Calculated properties

| Formula | Space group | Theory | HSE06 band gap pressure coefficient [meV per GPa] | HSE06 band gap volume deformation potential [eV] |
|---|---|---|---|---|
| α-Hg3S2Cl2 | I213, no. 199 | HSE06, on r2SCAN+rVV10's cells | 2.0 | -0.07 |
| SrSnS3 | Pnma | HSE06, on r2SCAN's cells | -21 | 1.16 |
| Ba4NI4F | I222 | HSE06, on r2SCAN+rVV10's cells | -140 | 3.52 |
| PbPtF6 | R-3m, no. 166 | HSE06, on r2SCAN's cells | -19 | 1.30 |
| PbHgF6 | P312, no. 149 | HSE06, on r2SCAN's cells | 17 | -0.43 |
| perovskite SrHfS3 | Pnma | HSE06, on r2SCAN's cells | -12 | 0.94 |
| Ba4NBr4F | I222, no. 23 | HSE06, on r2SCAN+rVV10's cells | -139 | 3.83 |
| Cs2NSe6 | P-1, no. 2 | HSE06, on r2SCAN's cells | -35 | 0.31 |
| CsCuI2 | C2/c, no. 15 | HSE06, on r2SCAN+rVV10's cells | 42 | -0.60 |
| Sr3CaSiI4 | C2/m, no. 12 | HSE06, on r2SCAN+rVV10's cells | -203 | 3.64 |
| HgPdF4 | I4/mcm, no. 140 | HSE06, on r2SCAN's cells | 46 | -4.43 |